Calculated properties

* PaGaCl₅ (C2/c, no. 15): r2SCAN+rVV10 shifted to the HSE06 gap n(0) 1.78, optical dielectric constant 3.17, real refractive index (589 nm) 1.81, birefringence in the long-wavelength limit 0.082, birefringence (λ = 589 nm) 0.089, Abbe no. 34
* PuHBrCl (R3m, no. 160): r2SCAN+rVV10 shifted to the HSE06 gap n(0) 1.97, optical dielectric constant 3.87, real refractive index (589 nm) 2.01, birefringence in the long-wavelength limit 0.109, birefringence (λ = 589 nm) 0.137, Abbe no. 25
* Na2Cr2SnSe6 (C2/m): r2SCAN shifted to the HSE06 gap n(0) 2.80, optical dielectric constant 7.86, real refractive index (589 nm) 3.68, birefringence in the long-wavelength limit 0.409, birefringence (λ = 589 nm) 1.136, lowest photon energy with direct absorption coefficient α_dir ≥ 1 μm⁻¹ 2.04 eV
* Rb4GaBr5 (I4): r2SCAN+rVV10 shifted to the HSE06 gap n(0) 1.73, optical dielectric constant 2.99, real refractive index (589 nm) 1.77, birefringence in the long-wavelength limit 0.010, birefringence (λ = 589 nm) 0.014, Abbe no. 22
* ordered Rb₀.₅K₀.₅S (P6̄2m, no. 189): r2SCAN+rVV10 shifted to the HSE06 gap n(0) 1.78, optical dielectric constant 3.18, real refractive index (589 nm) 1.83, birefringence in the long-wavelength limit 0.231, birefringence (λ = 589 nm) 0.258, Abbe no. 22
* ordered In₀.₅Ga₀.₅Sb (I4̄2d, no. 122): r2SCAN+rVV10 shifted to the HSE06 gap n(0) 3.76, optical dielectric constant 14.2, real refractive index (589 nm) 5.12, birefringence in the long-wavelength limit 0.011, birefringence (λ = 589 nm) 0.247, lowest photon energy with direct absorption coefficient α_dir ≥ 1 μm⁻¹ 0.67 eV [observed: In0.5Ga0.5Sb (alloy, F-43m): electronic permittivity = 14.9 (polycrystal, 300 K, infrared reflectivity)]
* C16H13ClN2O3 (Cc): r2SCAN+rVV10 shifted to the HSE06 gap n(0) 1.93, optical dielectric constant 3.71, real refractive index (589 nm) 2.07, birefringence in the long-wavelength limit 0.079, birefringence (λ = 589 nm) 0.185, Abbe no. 7.0
* Sn₂Pt₂NbSc (Pmn2₁, no. 31): r2SCAN shifted to the HSE06 gap n(0) 4.13, optical dielectric constant 17.0, real refractive index (589 nm) 5.38, birefringence in the long-wavelength limit 0.019, birefringence (λ = 589 nm) 0.250, lowest photon energy with direct absorption coefficient α_dir ≥ 1 μm⁻¹ 1.59 eV
* SrCu2SiS4 (I-42m): r2SCAN shifted to the HSE06 gap n(0) 2.43, optical dielectric constant 5.93, real refractive index (589 nm) 2.57, birefringence in the long-wavelength limit 0.166, birefringence (λ = 589 nm) 0.204, lowest photon energy with direct absorption coefficient α_dir ≥ 1 μm⁻¹ 3.23 eV
* Cs2Ce2PaS6 (C2/m): r2SCAN+rVV10 shifted to the HSE06 gap n(0) 2.09, optical dielectric constant 4.36, real refractive index (589 nm) 2.19, birefringence in the long-wavelength limit 0.167, birefringence (λ = 589 nm) 0.222, lowest photon energy with direct absorption coefficient α_dir ≥ 1 μm⁻¹ 1.98 eV
* SrB₄O₆F₂ (P1̄, no. 2): r2SCAN shifted to the HSE06 gap n(0) 1.49, optical dielectric constant 2.22, real refractive index (589 nm) 1.50, birefringence in the long-wavelength limit 0.076, birefringence (λ = 589 nm) 0.078, Abbe no. 94
* Tl2AgI3 (R-3): r2SCAN+rVV10 shifted to the HSE06 gap n(0) 2.48, optical dielectric constant 6.16, real refractive index (589 nm) 2.66, birefringence in the long-wavelength limit 0.025, birefringence (λ = 589 nm) 0.030, Abbe no. 11
* Cs₂AsS₅ (P1̄, no. 2): r2SCAN+rVV10 shifted to the HSE06 gap n(0) 2.09, optical dielectric constant 4.36, real refractive index (589 nm) 2.20, birefringence in the long-wavelength limit 0.191, birefringence (λ = 589 nm) 0.226, Abbe no. 11
* TiCeSbO₆ (P312, no. 149): r2SCAN+U shifted to the HSE06 gap n(0) 1.96, optical dielectric constant 3.84, real refractive index (589 nm) 2.00, birefringence in the long-wavelength limit 0.064, birefringence (λ = 589 nm) 0.069, lowest photon energy with direct absorption coefficient α_dir ≥ 1 μm⁻¹ 5.09 eV
* NaKCs₂H₄ (P2/m, no. 10): r2SCAN shifted to the HSE06 gap n(0) 1.69, optical dielectric constant 2.86, real refractive index (589 nm) 1.75, birefringence in the long-wavelength limit 0.009, birefringence (λ = 589 nm) 0.010, Abbe no. 14
* ReCsO₂F₄ (P4̄2₁m, no. 113): r2SCAN+rVV10 shifted to the HSE06 gap n(0) 1.58, optical dielectric constant 2.48, real refractive index (589 nm) 1.60, birefringence in the long-wavelength limit 0.008, birefringence (λ = 589 nm) 0.007, Abbe no. 33
* ZrMgN₂ (I4₁/amd, no. 141): r2SCAN shifted to the HSE06 gap n(0) 2.71, optical dielectric constant 7.36, real refractive index (589 nm) 2.93, birefringence in the long-wavelength limit 0.045, birefringence (λ = 589 nm) 0.089, lowest photon energy with direct absorption coefficient α_dir ≥ 1 μm⁻¹ 2.62 eV
* TiPtBa₂O₆ (Fm3̄m, no. 225): r2SCAN shifted to the HSE06 gap n(0) 2.44, optical dielectric constant 5.94, real refractive index (589 nm) 2.58, lowest photon energy with direct absorption coefficient α_dir ≥ 1 μm⁻¹ 2.66 eV, calculated excess of the optical onset over the energy gap 0.18 eV, lowest photon energy with direct absorption coefficient α_dir ≥ 10 μm⁻¹ 3.55 eV
* Ba2MnNpS6 (C2/m): r2SCAN shifted to the HSE06 gap n(0) 4.11, optical dielectric constant 16.9, real refractive index (589 nm) 2.83, birefringence in the long-wavelength limit 0.119, birefringence (λ = 589 nm) 0.373, lowest photon energy with direct absorption coefficient α_dir ≥ 1 μm⁻¹ 0.46 eV
* PbHgCl4 (C2/c): r2SCAN+rVV10 shifted to the HSE06 gap n(0) 2.06, optical dielectric constant 4.23, real refractive index (589 nm) 2.13, birefringence in the long-wavelength limit 0.078, birefringence (λ = 589 nm) 0.088, Abbe no. 19
* Sn₂RhCoTi₂Li₂ (P4̄m2, no. 115): r2SCAN shifted to the HSE06 gap n(0) 4.34, optical dielectric constant 18.8, real refractive index (589 nm) 6.84, birefringence in the long-wavelength limit 0.027, birefringence (λ = 589 nm) 1.024, lowest photon energy with direct absorption coefficient α_dir ≥ 1 μm⁻¹ 1.72 eV
* NaAs (P2₁2₁2₁, no. 19): r2SCAN shifted to the HSE06 gap n(0) 2.93, optical dielectric constant 8.60, real refractive index (589 nm) 3.56, birefringence in the long-wavelength limit 0.370, birefringence (λ = 589 nm) 0.351, lowest photon energy with direct absorption coefficient α_dir ≥ 1 μm⁻¹ 1.23 eV
* CoZn₂AsO₆ (C2/c, no. 15): r2SCAN+U shifted to the HSE06 gap n(0) 2.06, optical dielectric constant 4.24, real refractive index (589 nm) 2.12, birefringence in the long-wavelength limit 0.132, birefringence (λ = 589 nm) 0.151, Abbe no. 26
* KLuBeS3 (Cmcm): r2SCAN shifted to the HSE06 gap n(0) 2.12, optical dielectric constant 4.50, real refractive index (589 nm) 2.20, birefringence in the long-wavelength limit 0.107, birefringence (λ = 589 nm) 0.129, Abbe no. 21